When a surface Hf atom (bonded to 5 O, and to F of the adsorbate; 1.0 Å below the adsorbate-free surface's top heavy atom) beside reacted NF3 (split into NO (with O from the slab, with no bond to the surface) and 3 × F (on Hf)) on clean (1̄11) face of HfO₂ in the monoclinic phase (surface concentration Γ = 0.76 nm⁻²) is calculated with PBEsol ΔSCF on r²SCAN+rVV10 geometries (remark: its lab check passed, but had no case like this; other products may be lower; less sure for a transition metal in a compound), the Hf 4f7/2 BE shift from the substrate signal is 0.50 eV.